Simulation summary

Within LDA on r²SCAN+rVV10 geometries, a substrate-free TiO$_2$ film (tetragonal rutile, P42/mnm) with (110) orientation and 6 layers of cations (2×1 surface cell, unpassivated surfaces, 2 La_Ti and 1 V_O per 38 Å² supercell, dopants in the first (outermost) cation layer) (remark: the same calculation in r2SCAN+rVV10 missed its lab check) is found to have a La segregation energy with respect to the middle of the slab (negative values favour segregation) of -0.440 eV per La. Sn-site Ga paired with Sn-site Ta in tetragonal rutile SnO$_2$ (lowest-energy configuration for each charge state) was studied in DD-r²SCAN (remark: not checked against measurements), where its lowest eigenvalue of the elastic dipole tensor in charge state 0 (positive for lattice expansion) equals -12.4 eV, its intermediate eigenvalue of the elastic dipole tensor in charge state 0 (positive for lattice expansion) equals -10.6 eV and its elastic dipole tensor, max. principal value (q = 0, > 0 for expansion) equals -5.6 eV. Within HSE, Mo on Ge's site in Ge4Se3S [P-1] (an ordered alloy, on the 2i site with 1 S + 2 Se neighbours at a mean 2.53 Å) (remark: less sure for a partly filled d or f shell) is found to have an ε(0/+) − E$_v$ of 0.75 eV, an E$_c$ − ε(0/+) of 0.72 eV, an ε(−/0) − E$_v$ of 1.06 eV and an E$_c$ − ε(−/0) of 0.40 eV. Within rev-vdW-DF2, ZrSi$_2$(s) formation via ZrBr$_4$(g) + 4 SiH$_3$CH$_3$(g) → ZrSi$_2$(s) + 2 SiBr$_2$(g) + 4 H$_2$(g) + 4 CH$_4$(g) (remark: this method missed its lab check, putting depositions too far uphill) is found to have a ΔE$_{elec}$ of reaction of 1.68 eV, a ΔG at 200 °C with each gas at 1 bar of -0.97 eV, a ΔG at 300 °C with each gas at 1 bar of -1.51 eV and a ΔG at 400 °C with each gas at 1 bar of -2.06 eV. Within PBEsol ΔSCF on r²SCAN geometries, an added N atom (bonded to 1 Al at 1.84 Å and 3 W at 2.04 to 2.13 Å; 1.2 Å outside the electrode's outer plane) at N on O's site (1.2 Å outside the electrode's outer plane) in a stack of amorphous Al2O3 between W(110) electrodes with 6.2 more O per nm² (remark: atoms' shifts narrowly missed their lab check; one small model of the interface; the stack has a lower, rebuilt form; the oxide's binding energies are probably too high) is found to have a N 1s BE (vs. E$_F$, calibrated to one measured line) of 397.07 eV. perovskite (BaTiO$_3$)_8 containing 3 Ba-site Nd and 3 Ti-site Al (space group P1, single quasi-random configuration, relaxed stress-free cell, referred to pseudocubic axes a ≤ b ≤ c) was studied in PBEsol on r²SCAN+rVV10 geometries (remark: not checked against measurements), where its mean Born effective charge Z*$_{aa}$ of Ti equals 6.08 e, its ⟨Z*$_{bb}$⟩ of Ti equals 6.72 e, its average c-axis Born charge of titanium equals 6.63 e, its mean Born effective charge Z*$_{aa}$ of Al equals 3.97 e, its ⟨Z*$_{bb}$⟩ of Al equals 3.32 e and its average c-axis Born charge of aluminum equals 3.32 e. Within r²SCAN, C-site Sb in Si$_2$CN$_4$ [Aea2, no. 41] is found to have a number of unpaired electrons (q = +1) of 0.0, a number of unpaired electrons (q = 0) of 1, a number of unpaired electrons (q = -1) of 0.0, a number of unpaired electrons (q = -2) of 1, a number of unpaired electrons (q = -3) of 0.0 and a m$_{loc}$(Sb), q = -2, PAW-sphere projection of 0.27 Bohr magnetons. Within r²SCAN, Na at the Σ5 (310)/[001] symmetric tilt GB in body-centred cubic Mo (1 solute atom per 0.78 nm²) (remark: only its sign was checked against measurements) is found to have a Rice-Wang ΔW$_{sep}$ per solute, most favorable free-surface site on either side of the fracture (< 0 embrittling) of -3.51 eV and a change in the Griffith work of interfacial separation due to the solute (most stable site on either fracture surface) of -0.72 J m-2. One impact of a neutral 25 eV Kr atom on a-SiO$_2$ (free OH areal density 1.4 nm⁻²) (incident along the normal, aimed at a point 0.1 Å from the highest Si atom, on a line that passes 1.28 Å from O at the top and 1.96 Å from H 0.1 Å above the top, slab at 0 K, depths below the host's highest atom, negative above it) was studied in r²SCAN molecular dynamics (remark: one trajectory, not a mean; a learned potential made the glass), where its depth of the incident particle at 121.3 fs equals -0.56 Å, its depth of the incident particle at 161.8 fs equals -0.85 Å, its depth of the incident particle at 203.2 fs equals -1.19 Å, its depth of the incident particle at 284 fs equals -1.98 Å and its depth of the incident particle at 324.5 fs equals -2.41 Å. Vacancy-mediated Ca diffusion in MoP [P$\bar{6}$m2, no. 187] (on the Mo sublattice, in a pair with one Mo vacancy) was studied in RPBE on r²SCAN geometries (remark: not checked against measurements; a structure wasn't relaxed in its final electronic state), where its impurity–vacancy binding energy (positive if attractive) equals 0.29 eV. The reaction Co(CF3COO)2* + 2 H* (on O) → Co vacancy holding 2 H + Co(CF3COO)2(g) at a top Co atom (originally bonded to 5 O) on bare CoO(100) (1.42 nm² cell) was studied in HSE06-D3(BJ)//r²SCAN+rVV10 (remark: not checked against measurements; a structure isn't fully relaxed; includes a rearrangement of the surface), where its energy to desorb the etch product equals 3.46 eV. Au on C's site in C [Fd-3m] (charge -1, spin 1, about C3v symmetry, nucleus: C with 4 C at 1.52 to 1.55 Å, 3.94 Å from the atom with the most spin, mean of 6 alike) was studied in PBEsol on HSE06 geometries, where its ¹³C Fermi contact term a equals 18.2 MHz, its axial component b of the carbon-13 hyperfine tensor (A∥ = a + 2b) equals 1.78 MHz and its site spin magnetisation (Voronoi-cell integration) equals 0.030 electrons. polar orthorhombic ZrO$_2$ (space group 29) with a cation-site Ce fraction of 6.25% (film orientation (111), +1% biaxial strain, single quasi-random Zr$_{30}$Ce$_2$O$_{64}$ supercell, lowest unconstrained path located for switching 32 formula units) was studied in HSE06 on r²SCAN+rVV10 geometries, where its computed bandgap energy (at the transition state) equals 4.09 eV. The step along [001] on the (110) surface of Rh [Fm$\bar{3}$m, no. 225] (no reconstruction, monolayer-high, from the (210) vicinal surface with 4.0 Å wide terraces) was studied in GGA-PBEsol (remark: the same calculation in r2SCAN+rVV10 missed its lab check), where its energy to form one repeat length of step edge equals 309 meV and its step formation energy β per unit length equals 81.8 meV/Å. Within r²SCAN with HSE06 band edges, a B interstitial in ordered Ga$_{0.75}$Al$_{0.25}$P [P$\bar{4}$3m, no. 215] (chemically ordered alloy) (remark: a lower state may be missing; a charge may not be stable) is found to have a ZPL (h⁺ capture at q = 0) of 1.50 eV, a lattice relaxation energy for hole capture by the 0 charge state of 0.11 eV and an emission bandwidth at 300 K for hole capture by a center of charge 0 of 0.18 eV. The 13 O atoms (those within 4 Å of the defect) at an O vacancy holding one H (charge +1; as H on metal; the missing O was bonded to 2 Ga and 1 Zn; nearest metals Ga at 1.8 Å, Zn at 2.0 Å, Ga at 2.8 Å, Zn at 3.3 Å and Ga at 3.5 Å) in amorphous oxide with a metal composition of In:Ga:Zn = 1:3:2 was studied in r²SCAN (remark: not checked against measurements; a learned potential made the glass; includes a lasting rearrangement of the glass; without the cell's charged background, about 0.2 eV higher per unit of positive charge), where its average initial-state O 1s core-level binding energy shift relative to the same atoms in the defect-free structure equals -0.03 eV. Within HSE06 on r²SCAN geometries, an extra Ge atom in hydrogenated amorphous carbon (a-C:H) with 36% H (Fermi level at mid-gap) (remark: not checked against measurements; the glass is a bond-switching model; no lower charge was tried) is found to have a q of the most stable charge state of 0.00 e. tetragonal (P42/nmc) Hf0.5Zr0.5O2 with Sr on 6.25% of the cation sites and Ta on 12.5% of the cation sites (stress-free, one quasi-random Hf13Zr13Ta4Sr2O64 cell) was studied in r²SCAN+rVV10 (remark: the tetragonal cell is distorted, and is tetragonal only on average), where its mass density equals 8.363 g/cm3 and its effective IR-active phonon frequency equals 265 cm⁻¹. A surface Ti atom (bonded to 2 F and 4 O, and to O of the adsorbate; 1.5 Å below the adsorbate-free surface's top heavy atom) beside intact adsorbed MeOH on fluorinated anatase TiO$_2$(101) bearing F at 5.2 terminal and 5.2 bridging sites per nm² (0.86 nm⁻² coverage) was studied in HSE06 ΔSCF on r²SCAN+rVV10 geometries (remark: its lab check passed, but had no case like this; its calibration, in a metal, may not carry over; functionals disagree widely; less sure for a transition metal in a compound), where its binding energy E$_b$ of the titanium 2p3/2 level with respect to the vacuum level of the surface without adsorbates (calibrated to one measured line) equals 466.31 eV. Within rev-vdW-DF2, the transition state for diffusion of Si into the Al-terminated γ-TiAl(110) surface (indices of the four-atom cell, 1.5 Si atoms/nm², between its most stable site up to 2.15 Å deep and that 2.15 to 5 Å deep) (remark: the saddle leads to a state with a displaced host atom) is found to have a max. host atom displacement of 0.70 Å and a host-lattice distortion energy E$_{dist}$ of 3.20 eV. C at the Ga site near the GaN(0001) interface with Al$_2$O$_3$ on top (Ga-face GaN(0001)/Al$_2$O$_3$, interface no. 1, 1.3 Å on the GaN side) was studied in HSE (remark: one site in one model; a metastable level; includes a wider rearrangement of the stack; this method missed its lab check), where its energy of the -2/-3 transition level relative to the valence-band edge of GaN equals 2.95 eV. B on Zn's site in MgZn3Se4 [P-43m] (an ordered alloy) was studied in DD-RSH-CAM (remark: this method missed its lab check), where its ε(−/+) − E$_v$ equals 3.20 eV and its E$_c$ − ε(−/+) equals 0.17 eV. Zn-site Re in ordered Mg$_{0.5}$Zn$_{0.5}$O [Pmc2$_1$, no. 26] (chemically ordered alloy) was studied in r²SCAN with HSE06 band edges, where its q$_{min}$ (lowest stable charge state) equals 0.00 e. Within GGA-PBEsol, an adsorbed Mn monomer on compressively strained Ta(110) (3%, biaxial) (remark: not checked against measurements) is found to have an E$_d$ (hopping, easiest direction) of 0.337 eV. A Ga atom (bonded to 4 O at 1.83 to 1.90 Å) in amorphous In-Ga-Zn oxide (In:Ga:Zn = 2:3:1) (defect-free, quenched sample 5) was studied in r²SCAN (remark: such values missed their lab check; a learned potential made the glass), where its ⁷¹Ga quadrupole coupling C_Q (eQV_zz/h) equals 11.2 MHz and its electric field gradient asymmetry parameter equals 0.43. Within CCSD(T)//ωB97X-D3(BJ), the gas-phase dissociative ionization e⁻ + GaCl2(NC4H8) → GaCl(NC4H8) + Cl⁺ + 2 e⁻ (ligand: pyrrolidino) (remark: not checked against measurements) is found to have a thermochemical threshold at 0 K of 17.29 eV. Within ωB97X-D3(BJ), the gas-phase ScH$_2$Cl···AlH$_3$ adduct formed prior to ligand exchange to ScH$_3$ and AlH$_2$Cl (spin-zero state) is found to have a length of the Sc–Cl bond that is cleaved in the reaction of 2.27 Å, a Sc-Cl Mayer bond order (bond broken by the reaction) of 1.07, a length of the Al–H bond that is cleaved in the reaction of 1.72 Å, an Al-H Mayer bond order (bond broken by the reaction) of 0.50, a scandium–hydrogen distance for the bond that the reaction forms of 1.97 Å and a Sc–H Mayer BO (bond made in the reaction) of 0.45. the elementary step Si$_3$H$_8$* → SiH$_3$SiH$_2$* + SiH$_3$* on CoSi(100) (Co/Si termination) precovered with 1.9 Cp per nm² (in-plane cell area 1.56 nm²) was studied in harmonic transition-state theory on RPBE//rev-vdW-DF2 (remark: an adsorbate has partly split; an adsorbed state may be short-lived; it may split as it lands), where its log10 of the rate constant of the forward reaction in s⁻¹ at 200 °C equals 9.7, its log10 of the rate constant of the forward reaction in s⁻¹ at 300 °C equals 10.3 and its log10 of the rate constant of the forward reaction in s⁻¹ at 400 °C equals 10.7. A Si atom (in HISi; bonded to H and I, and to 2 O of the surface) of reacted SiH2I2 (split into H3IO2Si (with H2O2 from the slab, with no bond to the surface), H (on Ge) and I (on Ge)) on Ge(100)-(2×1), with one OH and one H on each dimer, and every OH on the same side of the row (coverage 0.78 per nm²) was studied in r²SCAN ΔSCF on r²SCAN+rVV10 geometries (remark: not checked against measurements; other products may be lower), where its Si 2p3/2 CLS (reference: Si bonded to 2 H and 2 I in SiH$_2$I$_2$ gas) equals -1.19 eV, its ΔE$_B$(Si 2p3/2), initial-state part (vs. Si bound to 2 H and 2 I in gas-phase SiH$_2$I$_2$) equals -0.42 eV and its relaxation part of the Si 2p3/2 XPS chemical shift relative to silicon bonded to 2 hydrogen and 2 iodine atoms in gas-phase SiH$_2$I$_2$ equals -0.77 eV. tetragonal (P42/nmc) Hf0.25Zr0.75O2 with Al on 12.5% of the cation sites and compensating vacancies on 3.12% of the O sites (stress-free, one quasi-random Zr21Hf7Al4O62 cell) was studied in r²SCAN+rVV10 (remark: the tetragonal cell is distorted, and is tetragonal only on average), where its mass density equals 6.739 g/cm3 and its effective IR-active phonon frequency equals 288 cm⁻¹. Within LAK with a full core hole on r²SCAN geometries, an O atom (neighbours Ga at 1.84 Å (which has 4 O), Ga at 1.88 Å (6 O), Ga at 1.98 Å (6 O)) in amorphous InGaO_x (In/Ga = 1/5) (defect-free, quenched sample 3, rearranged to a lower-energy structure, broadened by 1 eV, energy axis aligned to the experimental ZnO peak) (remark: not checked against measurements; a learned potential made the glass) is found to have an O K-edge absorption cross section at the 1st of 2 peaks of 0.92 Mb and a maximum cross-section σ$_{max}$ of O K-edge absorption peak 2 of 2 of 1.15 Mb. The reaction Si-N + HCl → Si-Cl + H-N of one molecule with one Si-N bond in non-crystalline SiCN hydrogenated to 21 at.% H (cell formula Si$_{46}$N$_{32}$C$_{26}$H$_{28}$) (one representative bond, length 1.73 Å, reacting Si center with 2 N and 2 C neighbors, departing N with 3 Si at 121° and 122° relative to the bond) was studied in r²SCAN+rVV10 (remark: not checked against measurements; the glass is a bond-switching model; this glass's gap and easiest reactions may be those of defects), where its pre-reaction complex (PRC) formation energy from the free gas molecule and the empty glass host equals 0.98 eV.